Computed values

Within r2SCAN, Na7CuGa8Si16O48 (C2) is found to have a crystal density of 3.97 g/cc, a ΔE vs. competing phases of 15 meV/atom and a cohesive energy of 5.71 eV atom⁻¹.

Measurements on InSe (phase not stated) find a density of 5.55 g/cm³. InSe (Pnnm, No. 58) was studied in r2SCAN, where its crystal density equals 5.81 g/cc, its ΔE vs. competing phases equals 36 meV/atom and its cohesive energy equals 3.11 eV atom⁻¹.

Within r2SCAN, Ti₄HfBa₂O₇N₂ (I4/mmm, No. 139) is found to have a crystal density of 6.48 g/cc, a ΔE vs. competing phases of 37 meV/atom, a cohesive energy of 6.68 eV atom⁻¹ and a density of states at the Fermi level of 0.26 per eV per atom.

Ag₃Os₄Er₇ (P4/mmm, No. 123) was studied in r2SCAN, where its crystal density equals 12.95 g/cc, its ΔE vs. competing phases equals 22 meV/atom and its density of states at the Fermi level equals 0.37 per eV per atom.

Within r2SCAN, TaSc₃C₂ (R3̄m, No. 166) is found to have a crystal density of 5.77 g/cc, a ΔE vs. competing phases of 54 meV/atom, a cohesive energy of 6.44 eV atom⁻¹ and a density of states at the Fermi level of 0.66 per eV per atom.

Experimentally, CaSiF6 (tetragonal) has a density of 2.662 g/cm³. CaSiF₆ (P3̄1c, No. 163) was studied in r2SCAN, where its crystal density equals 2.93 g/cc, its ΔE vs. competing phases equals -61 meV/atom and its cohesive energy equals 5.27 eV atom⁻¹.

Zr2InSn3 (C2) was studied in r2SCAN, where its crystal density equals 7.90 g/cc, its ΔE vs. competing phases equals 41 meV/atom, its cohesive energy equals 4.32 eV atom⁻¹ and its density of states at the Fermi level equals 0.50 per eV per atom.

Ta₂BaSe₄ (Pbcm, No. 57) was studied in r²SCAN+rVV10, where its crystal density equals 7.81 g/cc, its ΔE vs. competing phases equals 32 meV/atom and its cohesive energy equals 5.56 eV atom⁻¹.

GdSb₁₇As₆TeS₃₅ (P1, No. 1) was studied in r²SCAN+rVV10, where its crystal density equals 4.46 g/cc, its ΔE vs. competing phases equals 21 meV/atom and its cohesive energy equals 3.35 eV atom⁻¹.

Within r2SCAN, Pt₂RuNi₃ (C2/m, No. 12) is found to have a crystal density of 14.18 g/cc, a ΔE vs. competing phases of 88 meV/atom, a cohesive energy of 5.28 eV atom⁻¹ and a density of states at the Fermi level of 0.97 per eV per atom.

Within r²SCAN+rVV10, Sn₂RbAs₂ (R3̄m, No. 166) is found to have a crystal density of 5.40 g/cc, a ΔE vs. competing phases of 19 meV/atom, a cohesive energy of 3.14 eV atom⁻¹ and a density of states at the Fermi level of 0.35 per eV per atom.

Co4Si (P-1) was studied in r2SCAN, where its crystal density equals 8.23 g/cc, its ΔE vs. competing phases equals 73 meV/atom, its cohesive energy equals 4.83 eV atom⁻¹ and its density of states at the Fermi level equals 0.73 per eV per atom.

Li29MgZnO(CN2)15(NH2) (Cm) was studied in r2SCAN, where its crystal density equals 1.63 g/cc, its ΔE vs. competing phases equals 32 meV/atom and its cohesive energy equals 4.74 eV atom⁻¹.

VLi₃Se₄ (I4̄2m, No. 121) was studied in r2SCAN, where its crystal density equals 3.36 g/cc, its ΔE vs. competing phases equals 51 meV/atom and its cohesive energy equals 3.52 eV atom⁻¹.

SnNiK₂Se₄ (I4/mcm, No. 140) was studied in r2SCAN, where its crystal density equals 4.33 g/cc, its ΔE vs. competing phases equals 54 meV/atom and its cohesive energy equals 3.29 eV atom⁻¹.

HfNiLa₂O₆ (P2₁/c, No. 14) was studied in r²SCAN+U, where its crystal density equals 7.76 g/cc and its ΔE vs. competing phases equals 9 meV/atom.